DFT results

ωB97M-V//r2SCAN+rVV10 gives HfCp(NMe2)3 adsorbed on bare monoclinic HfO2(001) (coverage 0.95 per nm², intact) (remark: not checked against measurements; partly dissociated, with a bond stretched by over 18%; the surface is metastable, as it has a lower form; a bond of the surface opens) an adsorption energy (negative if bound) of -4.51 eV.
HISS predicts that the nitrogen-vacancy–hydrogen complex near the interface of Si₃N₄-capped polar Al₀.₂₅Ga₀.₇₅N (1.4 Å into the amorphous Si3N4 from interface 2, the N face, (000-1), of Al0.25Ga0.75N against Si3N4) (remark: one site in one model; one charge is only metastable; the passivant doesn't stay bonded at the defect; its depth differs with its charge; the same calculation in HSE06 missed its lab check) has a transition level above valence band of Al0.25Ga0.75N (+2/+1) of 5.72 eV.
ωB97M-V/C-PCM//B3LYP-D4 predicts that the aqueous oxidation of the Si-H bond of SiH(CH3)2-H (a cluster model of hydrogen-rich SiC or SiCO) by HO2⁻ (3 further explicit waters, etchant at 1 mol/L, one-step oxidation) (remark: this method missed its lab check) has a Gibbs energy barrier at 25 °C (largest rise from the reactants or any minimum reached first) of 84.0 kJ/mol and a log10 of the Eyring rate per bond in s⁻¹ (25 °C, 1 mol/L of etchant) of -1.9.
HSE06 hybrid DFT gives P42/nmc tetragonal Hf₀.₇₅Zr₀.₂₅O₂, Mg on 6.25% of cation sites, compensating O vacancies on 3.12% of O sites (stress-free, one quasi-random Hf23Zr7Mg2O62 cell) (remark: not checked against measurements; the tetragonal cell is distorted, and is tetragonal only on average) a calculated band gap (counting any defect levels) of 5.9 eV.
r2SCAN+rVV10 predicts that a single Ag adatom at a B step (with a triangular microfacet) of Mg(0001) (remark: the adatom is metastable, as it's lower once it enters or rearranges the surface) has a distance to the nearest Mg atom (at the step's foot) of 2.62 Å and a magnitude of its Hirshfeld spin moment (at the step's foot) of 0.00 μB.
HSE06 on r2SCAN geometries predicts that a Ga atom (bonded to 4 O; 3.22 Å from the defect) at an O vacancy (charge +2; the missing O was bonded to 3 Ga; nearest metals Ga at 2.2 Å, Ga at 2.6 Å, Ga at 2.6 Å, Ga at 3.1 Å and Ga at 3.2 Å) in amorphous In-Ga oxide (In:Ga = 1:2) (remark: such values missed their lab check; a learned potential made the glass; includes a lasting rearrangement of the glass) has a quadrupole coupling C_Q of ⁷¹Ga of 22.3 MHz.
r2SCAN with HSE06 band edges predicts that Ta on Sc's site in cubic Sc2O3 (Ia-3) (on the 24d site with 6 O neighbours at a mean 2.12 Å, in the growth that favours it most, with chemical potentials relative to the elements of 0 eV for Ta and -2.91 eV for Sc) (remark: not checked against measurements) has a formation energy with Fermi level in mid gap of -1.86 eV.
harmonic transition-state theory on optB88-vdW//rev-vdW-DF2 predicts that the formation of Ni* and cyclo[C(CHCH₃)CHCHCHCH]* from Ni(cyclo[C(CHCH₃)CHCHCHCH])* on the NiAl(100) surface terminated by Al atoms (remark: the same calculation in rev-vdW-DF2 missed its lab check on barriers; the saddle is mainly another motion than the bond's breaking) has a log10 of the forward rate constant in s⁻¹ (200 °C) of 6.6, a log10 of the forward rate constant in s⁻¹ (300 °C) of 7.7, a log10 of the forward rate constant in s⁻¹ (400 °C) of 8.4 and a log10 of the backward rate constant in s⁻¹ (300 °C, per site at unit coverages) of 6.5.
r2SCAN molecular dynamics predicts that one impact of a neutral 25 eV H atom on restructured form of amorphous Al₂O₃ with F (incident along the normal, aimed at a point 0.1 Å from the highest Al atom, on a line that passes 0.84 Å from F 1.3 Å above the top and 0.10 Å from Al at the top, slab at 0 K, depths below the host's highest atom, negative above it) (remark: one trajectory, not a mean; a learned potential made the glass) has a gain in potential energy (at 0.1 fs) of -0.01 eV, a gain in potential energy (at 1 fs) of 0.01 eV, a gain in potential energy (at 2 fs) of 0.23 eV, a gain in potential energy (at 2.9 fs) of 1.08 eV, a gain in potential energy (at 3.8 fs) of 3.11 eV and a gain in potential energy (at 4.9 fs) of 12.16 eV.
r2SCAN meta-GGA predicts that an O atom (bonded to 3 In; 2.48 Å from the defect) at interstitial H (charge -1; as H on metal; nearest metals In at 1.8 Å, In at 1.9 Å, In at 2.9 Å, In at 3.0 Å and Ga at 3.7 Å) in indium gallium oxide (amorphous, 2 In per 1 Ga) (remark: not checked against measurements; a learned potential made the glass; usually not the lowest form at this charge; without the cell's charged background, about 0.2 eV higher per unit of positive charge; with the core hole its sign may differ) has an initial-state O 1s binding-energy shift (relative to its element's mean in the defect-free film) of -0.66 eV and an initial-state O 1s binding-energy shift (relative to the same atom without the defect) of -0.24 eV.
RPBE on r2SCAN geometries predicts that the recoil ejection of H from the surface of Si0.5Ge0.5(100)-(2×1), with one H on each dimer atom, then modified (added HCl: 1.6 per nm²) (kick along the outward normal to the H atom, which has 1 H-Ge bond to the surface and lies 0.49 Å below the highest atom, 1.22 nm² cell at 0 K) (remark: not checked against measurements) has a frozen-atom removal energy (to take neutral H far away with every atom frozen) of 2.95 eV.
HSE06 on r2SCAN geometries gives an O atom (bonded to 1 In and 3 Zn at 1.90 to 2.11 Å) in amorphous 2:1:3 indium-gallium-zinc oxide (defect-free, quenched sample 6) (remark: such values missed their lab check; a learned potential made the glass) a quadrupole coupling C_Q of ¹⁷O of -3.14 MHz.
r2SCAN on HSE06 geometries gives a C self-interstitial paired with a C-on-Si antisite defect (Cᵢ–C_Si) in 4H-SiC (4H polytype, charge -1, spin 1/2, on the quasi-cubic site of Si, about Cs symmetry, nucleus: C with 3 C at 1.43 to 1.58 Å, part of the defect, 1.43 Å from the atom with the most spin) a net spin on the atom (in its Voronoi cell) of -0.011 electrons.
HSE06 hybrid DFT gives an interstitial H atom paired with S at a substitutional site (Hᵢ–S_Ge) in diamond-cubic Ge (Fd-3m) (in its lowest form at each charge) a lowest principal value of the elastic dipole (positive if it expands the crystal) (charge +1, Fermi level at the valence band top) of 0.4 eV, a middle principal value of the elastic dipole (positive if it expands the crystal) (charge +1, Fermi level at the valence band top) of 0.4 eV and a highest principal value of the elastic dipole (positive if it expands the crystal) (charge +1, Fermi level at the valence band top) of 13.3 eV.
DFT (PBEsol) gives the band of the Mo-O stretch of O bonded to Ir and Mo (one mode per cell) at the reacting site after the step MoO2Cl* → MoO2* + Cl* (earlier: MoO2Cl2 dissociates at its bond to Cl) on bare iridium (111) substrate (1.0 nm² cell) (remark: not checked against measurements; the product may have lower forms) an infrared intensity (per cell, field normal to the surface) of 0.2 km/mol.
HSE06 hybrid DFT predicts that an interstitial F atom (Fᵢ) in AlGaSb₂ (P-4m2) (an ordered alloy) (remark: a charge may not be stable; a lower state may be missing; a further charge may be stable; this method missed its lab check) has a highest stable charge of 1 e and a lowest stable charge of -1 e.
rev-vdW-DF2 gives HCHO on the hfac-covered Ru(0001) surface (1.3 hfac nm⁻²) (1.59 nm² cell, hfac: hexafluoroacetylacetonate) a shortest bond from adsorbate C to surface Ru of 2.14 Å, a shortest bond from adsorbate O to surface Ru of 2.12 Å, a C-H bond length within the adsorbate of 1.10 Å and a C-O bond length within the adsorbate of 1.41 Å.
r2SCAN meta-GGA predicts that Be on Ga's site next to Fe on Ga's site in wurtzite GaN (P63mc) (in its lowest form at each charge) (remark: its two charges lie on unlike sites or axes; not checked against measurements) has a transition level above valence band (0/-1) of 0.51 eV, a pressure coefficient of the transition level's height above the valence band (0/-1) of -3 meV/GPa and a pressure coefficient of the transition level's depth below the conduction band (0/-1) of 38 meV/GPa.
rev-vdW-DF2 gives the band of the bend of NH bonded to C and two W (mixed with the bend of CH bonded to two C and W; the higher in wavenumber of 2 such; 2 modes per cell) at the reacting site after the step aniline → NHPh* + H* (aniline dissociates at a bond to H) on bare tungsten (110) substrate (1.1 nm² cell) (remark: such values missed their lab check in r2SCAN+rVV10; the product may have lower forms) a harmonic wavenumber (intensity-weighted mean) of 1180 cm-1.
HSE06+D3(BJ)//r2SCAN+rVV10 predicts that Fe_4 on Si(111):CH₃, one CH₃ per outermost Si atom (lowest form found, unreacted with the surface) (remark: the same calculation in r2SCAN+rVV10 missed its lab check; may include a change of the surface itself; an atom lies within the surface; the lowest form lies wholly beneath the top layer; the flat form isn't level) has a binding energy per atom against isolated adatoms (positive if bound) of 0.17 eV, a binding energy per atom against free atoms (positive if bound) of 2.28 eV and an energy to split into adsorbed clusters of 2 and 2 atoms of 0.24 eV.
HISS predicts that Cd-site Sb (Sb_Cd) in sphalerite-type CdTe (net spin 0 μB at charge +1 and 1 μB at charge 0) (remark: such values missed their lab check) has a vertical photoionization energy (electron release from charge 0) of 1.18 eV and a vertical emission energy if radiative (hole capture at charge 0) of 0.67 eV.
PBEsol on r2SCAN geometries predicts that Mg_i in a-C:H with 36 at.% H (mean over cells' lowest sites) (remark: not checked against measurements; the glass is a bond-switching model; charge or spin leaves the guest in some cells; inside a band) has a transition level above valence band (+2/+1) of -0.34 eV.
HSE06 hybrid DFT gives O substituting for C close to the interface of SiO₂ with the polar 4H-SiC surfaces (3.6 Å into the 4H-SiC from interface 2, the C face, (000-1), of 4H-SiC against SiO2, at a site bonded to 4 Si) (remark: one site in one model; a metastable level; this method missed its lab check) a transition level above valence band of 4H-SiC (+2/+1) of 1.60 eV, a transition level below conduction band of 4H-SiC (+2/+1) of 1.54 eV, a transition level above valence band of amorphous SiO2 (+2/+1) of 4.00 eV, a transition level below conduction band of amorphous SiO2 (+2/+1) of 3.47 eV, a transition level above valence band of 4H-SiC (+1/0) of 1.35 eV and a transition level below conduction band of 4H-SiC (+1/0) of 1.78 eV.
HSE06 hybrid DFT predicts that Y on Zr's site next to a vacancy of O in HfZrO4 (Pc) (on the O site with 1 Hf + 2 Zr neighbours at a mean 2.11 Å, net spin 1 μB at charge +2 and 0 μB at charge +1) (remark: such barriers missed their lab check, and real ones can be far lower) has a classical capture barrier from the configuration-coordinate curves (electron capture at charge +2) of 1.65 eV.
ωB97M-V/SMD//B3LYP-D4 predicts that HF-induced Si–Si bond scission in the silicon model cluster SiH₂(SiH₃)–SiH₃ in the aqueous phase (1 further explicit water, etchant at 1 mol/L, associative path) (remark: this method missed its lab check; a structure keeps a stray imaginary mode) has an electronic energy of the intermediate relative to the separated reactants (adduct) of 93.4 kJ/mol.
rev-vdW-DF2 with HSE06 band edges gives Zn on W's site in WO3 (P21/c) (with the pure elements as reservoirs) (remark: not checked against measurements) a formation energy with Fermi level in mid gap of 8.41 eV and a most stable charge with Fermi level in mid gap of 0.00 e.
r2SCAN meta-GGA gives an O atom (bonded to 2 In and 2 Ga; 3.90 Å from the defect) at an O vacancy holding two H (charge +2; as one H on metal and a hydroxyl; the missing O was bonded to 2 In and 1 Ga; nearest metals Ga at 1.8 Å, In at 2.3 Å, In at 2.9 Å, In at 3.7 Å and Ga at 3.7 Å) in indium gallium oxide (amorphous, 1 In per 1 Ga) (remark: such values missed their lab check; a learned potential made the glass) a quadrupole coupling C_Q of ¹⁷O of -2.71 MHz and a field-gradient asymmetry η of 0.64.
RPBE//rev-vdW-DF2 predicts that SiH2Cl2 adsorbed on Si-terminated CoSi2(111) precovered with 1.3 iPr-amd per nm² (1.49 nm² cell, iPr-amd: N,N'-diisopropylacetamidinate) (remark: the same calculation in rev-vdW-DF2 missed its lab check on clean surfaces; the clean surface's cell may differ in width) has a change in adsorption energy from the clean surface (positive if weaker) of 0.07 eV.
ωB97M-V/SMD//B3LYP-D4 with 12 explicit outer waters predicts that the neutral complex [Cu(C₂H₄NO₂)₂(H₂O)₂] in water (octahedral, doublet, ligand bound by 2 amine N and 2 carboxyl O; ligand, in any protonation state: glycinate) has a total intrinsic atomic orbital charge on the outer waters of -0.03 e.
DD-r2SCAN predicts that Sn-site Fe (Fe_Sn) in rutile SnO₂ (net spin 3 μB at charge +1 and 4 μB at charge 0) has a transition level above valence band (+1/0) of 0.83 eV and a transition level below conduction band (+1/0) of 3.15 eV.
LAK on r2SCAN geometries gives a Ga atom (bonded to 4 O; 3.96 Å from the defect) at an O vacancy (charge 0; the missing O was bonded to 1 In, 1 Ga and 1 Zn; nearest metals Ga at 1.7 Å, Zn at 1.7 Å, In at 2.9 Å, Ga at 3.1 Å and Ga at 3.2 Å) in amorphous In-Ga-Zn oxide (In:Ga:Zn = 1:2:1) (remark: such values missed their lab check; a learned potential made the glass; includes a lasting rearrangement of the glass; the sign means little, as η is near 1) a quadrupole coupling C_Q of ⁷¹Ga of -10.1 MHz.
r2SCAN meta-GGA predicts that Fe transport along the Σ7 symmetric tilt grain boundary of fcc Al (boundary plane (321), tilt axis [-111]) (remark: this method missed its lab check) has a migration barrier of the Fe interstitial or interstitialcy (along [-111]) of 1.58 eV and a migration barrier of the Fe interstitial or interstitialcy (along [1-45]) of 1.58 eV.